* Au3AgPb4 in R3m: PBEsol D_calc 13.52 g/cc, ⟨dNN⟩ 2.916 Å, unit cell dimension a 9.072 Å, lattice constant c 7.896 Å, mean distance between the Pb site and its first-shell neighbors 3.011 Å
* Ta3TiV2Pt2 in I4mm: r²SCAN D_calc 14.17 g/cc, ⟨dNN⟩ 2.718 Å, unit cell dimension a 4.517 Å, lattice constant c 12.44 Å, average distance from the V site to its 14 nearest neighbors 2.900 Å
* Pt₄PdU in F-43m: PBEsol D_calc 18.56 g/cc, ⟨dNN⟩ 2.755 Å, unit cell dimension a 7.383 Å, average distance from the Pt site to its 6 nearest neighbors 2.610 Å
* Sn₇Si₂C in R3m: r²SCAN D_calc 5.210 g/cc, ⟨dNN⟩ 2.569 Å, unit cell dimension a 4.310 Å, lattice constant c 53.44 Å, mean distance between the Sn site and its first-shell neighbors 2.712 Å
* RbTlSc2Te4 in P-6m2: HSE06 D_calc 5.601 g/cc, ⟨dNN⟩ 3.102 Å, unit cell dimension a 4.280 Å, lattice constant c 16.64 Å, average distance from the Te site to its 3 nearest neighbors 2.955 Å
* Ti4RhCu in Cmmm: r²SCAN D_calc 6.488 g/cc, ⟨dNN⟩ 2.674 Å, unit cell dimension a 4.292 Å, length of lattice vector b 9.955 Å, lattice constant c 4.288 Å, average distance from the Ti site to its 13 nearest neighbors 2.860 Å
* Zn₄Ag₄Li in I4/mmm: r²SCAN D_calc 8.421 g/cc, ⟨dNN⟩ 2.690 Å, unit cell dimension a 8.285 Å, lattice constant c 4.022 Å, average distance from the Li site to its 12 nearest neighbors 2.744 Å
* CuFe8Pt in Cmmm: PBEsol D_calc 10.12 g/cc, ⟨dNN⟩ 2.420 Å, unit cell dimension a 4.017 Å, length of lattice vector b 20.11 Å, lattice constant c 2.866 Å, average distance from the Cu site to its 8 nearest neighbors 2.504 Å